First-principles data

[DFT-r2SCAN] MgPt5P (P4/mmm): density of states within about 0.4 eV of the Fermi energy = 0.387 states/eV per atom
[DFT-HSE06] Rb3CrH6 (Fm-3m), (110) surface, 9.3 Å film: calculated E_gap = 3.29 eV